{"compound": "first intermediate in the cleavage of the Si–Ge bond of the SiGe cluster model Si(GeH3)(OH)2-GeH3 by HF in aqueous solution", "system": "2 further explicit waters, etchant at 1 mol/L, associative path; at this point: adduct", "method": "B3LYP-D4/C-PCM", "Si-Ge distance (bond to the leaving group) [Å]": 2.407, "Si-F distance (new bond) [Å]": 1.787, "angle between the new bond and the bond to the leaving group [degrees]": 88}
{"compound": "second activated complex formed as water breaks the Si–Ge bond of Si(GeH3)(SiH3)(OH)-GeH3 (a cluster mimicking SiGe) in an aqueous medium", "system": "3 further explicit waters, in pure water, direct path with no adduct; at this point: 2 H transfers", "method": "B3LYP-D4/C-PCM", "Si-Ge distance (bond to the leaving group) [Å]": 4.121, "magnitude of the imaginary frequency [cm-1]": 1264}
{"compound": "first saddle point on the reaction path for Si–Ge bond rupture by HF in water-solvated SiF3-Ge(SiH3)3 (cluster model for SiGe)", "system": "3 further explicit waters, etchant at 1 mol/L, associative path; at this point: Si-F forms and H transfer", "method": "B3LYP-D4/C-PCM", "Si-Ge distance (bond to the leaving group) [Å]": 2.369, "magnitude of the imaginary frequency [cm-1]": 132, "Si-F distance (forming bond) [Å]": 2.416, "angle between the forming bond and the bond to the leaving group [degrees]": 80}
{"compound": "the second transition state in the aqueous cleavage of the Si-Ge bond of Si(GeH3)(OH)2-GeH3 (a cluster model of SiGe) by F⁻", "system": "4 further explicit waters, etchant at 1 mol/L, associative path; at this point: Si-Ge breaks", "method": "B3LYP-D4/C-PCM", "Si-Ge distance (bond to the leaving group) [Å]": 3.037, "magnitude of the imaginary frequency [cm-1]": 108}
{"compound": "solvated intermediate in oxidation of the Si-Ge bond of cluster Si(GeH3)(OH)2-GeH3 (SiGe model) by HO2⁻ in aqueous solution", "system": "1 further explicit water, etchant at 1 mol/L, multistep oxidation; at this point: adduct", "method": "B3LYP-D4/C-PCM", "Si-Ge distance (bond to the leaving group) [Å]": 2.445}
{"compound": "third transition state in the aqueous cleavage of the Si-Ge bond of SiH(OH)2-GeH3 (a cluster model of SiGe) by F⁻ with NH4⁺", "system": "3 further explicit waters, etchant at 1 mol/L, its parts already together, associative path; at this point: H transfer", "method": "B3LYP-D4/C-PCM", "Si-Ge distance (bond to the leaving group) [Å]": 4.127, "magnitude of the imaginary frequency [cm-1]": 1270}
{"compound": "the second transition state in the aqueous cleavage of the Si-Ge bond of Si(GeH3)2(OH)-GeH3 (a cluster model of SiGe) by HF with H3O⁺", "system": "3 further explicit waters, etchant at 1 mol/L, its parts already together, associative path; at this point: Si-Ge breaks and H transfer", "method": "B3LYP-D4/C-PCM", "Si-Ge distance (bond to the leaving group) [Å]": 3.249, "magnitude of the imaginary frequency [cm-1]": 53}
{"compound": "the fourth transition state in the aqueous cleavage of the Si-Ge bond of SiH2(GeH3)-GeH3 (a cluster model of SiGe) by HF2⁻", "system": "4 further explicit waters, etchant at 1 mol/L, associative path; at this point: H transfer", "method": "B3LYP-D4/C-PCM", "Si-Ge distance (bond to the leaving group) [Å]": 4.668, "magnitude of the imaginary frequency [cm-1]": 779}
{"compound": "transition state no. 3 for aqueous Si-Ge bond cleavage of the SiGe cluster model Si(GeH3)2(OH)-GeH3 by HF2⁻ together with a NH4⁺ ion", "system": "3 further explicit waters, etchant at 1 mol/L, its parts already together, associative path; at this point: 2 H transfers", "method": "B3LYP-D4/C-PCM", "Si-Ge distance (bond to the leaving group) [Å]": 4.150, "magnitude of the imaginary frequency [cm-1]": 1152}